DFT-PBEsol predicts that rhombohedral Rb3Al2GaBi3H3 [R3] has a theoretical energy gap of 0.3 eV.

DFT-r2SCAN gives trigonal Cs6OTeS [P3m1] a volume per atom of 40 Å³/atom.

vdW-DF-cx gives orthorhombic Ti3RuPt2Fe3Al3 [Imm2] a total magnetic moment per atom of 0.1 μB/atom.

HISS predicts that monoclinic In3Al2GaP6 [C2/m] has a volume per atom of 18 Å³/atom.

OFR2 gives tetragonal Fe2Co [I4/mmm] (under an applied pressure of 8 GPa) an average DOS within approximately ±0.2 eV of the Fermi level of 0.476 states/eV per atom, a Fermi-surface average of vF of 4.747 10⁵ m/s, a spin polarization near the Fermi level of -43.66 % and a maximum atom-resolved spin moment of 2.642 μ_B.

HISS gives trigonal Ta4NbWC3 [P3m1] (remark: doubtful: the k-mesh, or the interpolation on it, may be too coarse) an average DOS within approximately ±0.2 eV of the Fermi level of 0.246 states/eV per atom.

DFT-HSE06 predicts that tetragonal Pb4S2SeTe [I-4m2] (under an applied pressure of 0.5 GPa) has a dilatation ΔV/V of -0.970 %.

r²SCAN+D4 predicts that cubic CsLiSO4 [F-43m] has an average electron effective mass of 0.60 m0.

PET-OMat-S (machine-learned potential) predicts that tetragonal Na2ScCl5 [P4/mmm] has a volume per atom of 30 Å³/atom.

rVV10 predicts that rhombohedral WV2S6 [R-3] has an elastic stiffness coefficient c33 of 51.30 GPa, an elastic stiffness coefficient c44 of 14.34 GPa and a ν (Hill average) of 0.242.

mBEEF predicts that tetragonal Ga2S2Se [I4_1md] has a theoretical direct band gap of 3.104 eV.

optB88-vdW predicts that rhombohedral HgMn3S2Te2 [R3m] (remark: not the ground state) has a total magnetic moment per atom of 1.9 μB/atom.